MgZr3 (Pmmn), neutral Mg_i center, 32-atom cell, Mg-rich by DFT (PBEsol) → defect formation energy 3.35 eV
TiSi2NbC4 (P3m1), neutral Nb_Ti center, 32-atom cell, from the pure elements by DFT (PBEsol) → defect formation energy 0.81 eV
Sn3GeSi6 (Cm), neutral Si vacancy (site 2 of 6), 30-atom cell, from the pure elements by DFT-LDA (remark: doubtful: it includes the strain energy of another functional's geometry) → defect formation energy 2.00 eV
BeCdSSe (P3m1), neutral S vacancy, 36-atom cell, from the pure elements by DFT (PBEsol) → defect formation energy 3.18 eV
ScAlN2 (P2/m), neutral H_i center, 24-atom cell, from the pure elements by DFT (PBEsol) → defect formation energy 1.76 eV
GaAl4P2Sb3 (Imm2), neutral V_P center, 30-atom cell, from the pure elements by PET-OMat-S+D3(BJ) (machine-learned potential) → defect formation energy 3.11 eV
Hg2Zn5S6Te (R3m), neutral V_Zn center (site 5 of 5), 42-atom cell, from the pure elements by r2SCAN meta-GGA (remark: doubtful) → defect formation energy 1.95 eV
SnGe5N8 (I-4), neutral V_N center (next to 3 Ge), 28-atom cell, from the pure elements by N12 (remark: doubtful: it includes the strain energy of another functional's geometry) → defect formation energy 2.42 eV
ZrIr7 (Fm-3m), neutral Ir vacancy (next to 12 Ir), 32-atom cell, Ir-rich by mBEEF (remark: doubtful: it includes the strain energy of another functional's geometry) → defect formation energy 2.87 eV
Ni2AgAl3 (P3m1), neutral V_Ni center (6-fold site), 24-atom cell, from the pure elements by HSE06 hybrid DFT (remark: doubtful: it includes the strain energy of another functional's geometry) → defect formation energy 1.67 eV
Co2Ni2GeSi3 (Pm), neutral Si_Ge center, 32-atom cell, from the pure elements by DFT-LDA (remark: doubtful: it includes the strain energy of another functional's geometry) → defect formation energy -0.48 eV
MgCd2HgSe4 (Pmm2), neutral Cd_Hg center, 32-atom cell, from the pure elements by HSE06 hybrid DFT (remark: doubtful: it includes the strain energy of another functional's geometry) → defect formation energy -0.91 eV
Sn5Ge7 (P3m1), neutral V_Ge center (site 2 of 7), 36-atom cell, Sn-rich by MACE-MPA-0 (machine-learned potential) → defect formation energy 1.49 eV
HfGeSi2O8 (Immm), neutral V_Si center, 48-atom cell, from the pure elements by r2SCAN meta-GGA → defect formation energy 13.66 eV
Zr2InSn (P4/mmm), neutral Sn_In center, 32-atom cell, from the pure elements by r2SCAN meta-GGA → defect formation energy 0.06 eV
MgVRuCo (F-43m), neutral Vac_Mg center, 32-atom cell, from the pure elements by BLYP (remark: doubtful: it includes the strain energy of another functional's geometry) → defect formation energy 1.11 eV